Computed values

Task: estimate the HSE06 on r²SCAN geometries result for an In atom (with a share of the trapped electrons; neighbours O at 2.05, 2.14 and 2.18 Å; nearest metal In at 2.93 Å; 2.65 Å from the defect) at an O vacancy holding one H (charge -1; as H on metal; the missing O was bonded to 3 In and 1 Ga; nearest metals Ga at 2.0 Å, In at 2.2 Å, In at 2.3 Å, In at 2.7 Å and In at 3.0 Å) in amorphous InGaZnO4 of low density (5.53 g/cm³) (remark: such values missed their lab check, which had only other elements; a learned potential made the glass; metals trap two of the electrons, and in HSE06 such forms are almost never as stable as charge +1).
Answer: ¹¹⁵In quadrupole coupling C_Q (eQV_zz/h) 195 MHz and quadrupole asymmetry parameter η 0.65